Simulation summary

one-shot HSE06 on r2SCAN+rVV10 orbitals and geometries predicts that a vacuum-separated ZrO2 (101) slab containing 8 cation planes and constructed from the non-centrosymmetric orthorhombic structure (space group Pca2_1) (polar axis: c, surface substitution: one O by 2 F, substitutions per face: 3, cell area: 37 Å²) (remark: not checked against measurements; it may have no barrier to the lower form; only metastable) has a shift in bulk-based ionization potential from the bare-slab value (averaged over both surfaces) of 2.59 eV.